Calculated properties

Ni15TiSi4 (space group P4/mmm), (113) surface plane, no spin
functional: r2SCAN meta-GGA
γ_surf: 2.39 J m⁻²

CeThO4 (space group P-3m1)
functional: r2SCAN+rVV10
formation enthalpy: -3.95 eV per atom

Yb3AsN (space group Pnma)
functional: r2SCAN meta-GGA
shear modulus: 35 GPa
Young's modulus E: 90 GPa

VCr2C2H (space group P-3m1)
functional: r2SCAN meta-GGA
theoretical density: 5.84 g cm⁻³
decomposition energy ΔEd (compound minus competing phases): 29 meV atom⁻¹
cohesive energy: 5.10 eV per atom
DOS at the Fermi level: 0.41 per eV per atom

Sc2Ti3Ge4 (space group Pnma)
functional: r2SCAN meta-GGA
formation enthalpy: -0.86 eV per atom

BiCuOS (space group P4/nmm), (102) surface
functional: r2SCAN meta-GGA
γ_surf: 0.53 J m⁻²

V4O7 (space group P-1)
functional: HSE06 hybrid DFT
calculated direct band gap: 2.16 eV
theoretical density: 4.74 g cm⁻³
decomposition energy ΔEd (compound minus competing phases): 3 meV atom⁻¹
observed: band gap = 0.15 eV

NbLuYb2O6 (space group P21/c)
functional: r2SCAN meta-GGA
formation enthalpy: -3.40 eV per atom

GaAs3O6 (space group P31c)
functional: HSE06 hybrid DFT
formation enthalpy: -1.36 eV per atom

Ti3CsSb3 (space group C2/m)
functional: a learned potential, on slabs that it relaxed and DFT didn't
area-weighted surface energy of the Wulff shape (MLIP-relaxed slabs, no DFT relaxation): 0.34 J m⁻²
Wulff area fraction of the main facet family from slabs relaxed with a machine-learning potential but not with DFT: 73 %
flatness of the equilibrium crystal shape from slabs relaxed with a machine-learning potential rather than DFT: 4.89
equilibrium crystal shape (ECS) elongation from MLFF-relaxed slabs without DFT relaxation: 1.06
sphericity of the equilibrium crystal shape from slabs relaxed with a machine-learning potential rather than DFT: 0.61

La4Ba2O3N3 (space group P-3m1)
functional: r2SCAN+rVV10
formation enthalpy: -2.30 eV per atom

Al2La4N3 (space group P-3m1)
functional: DFT (PBEsol)
theoretical density: 5.79 g cm⁻³
decomposition energy ΔEd (compound minus competing phases): 172 meV atom⁻¹
DOS at the Fermi level: 0.36 per eV per atom